First-principles data

cubic AgYScAl (F-43m)
functional: r2SCAN
density of electronic states g(E) within roughly 0.2 eV on either side of the Fermi level: 0.650 states/eV per atom
mean carrier speed at the Fermi energy: 3.383 10⁵ m/s
Drude plasma energy ħω_p averaged over directions: 3.189 eV
mean ρ_0 × λ over crystal directions: 19.57 10⁻¹⁶ Ω m²

tetragonal VSn (I4/mmm)
functional: vdW-DF3-opt2
density of electronic states g(E) within roughly 0.2 eV on either side of the Fermi level: 0.756 states/eV per atom
mean carrier speed at the Fermi energy: 3.050 10⁵ m/s
ΔE relative to P6/mmm: 13.24 meV/atom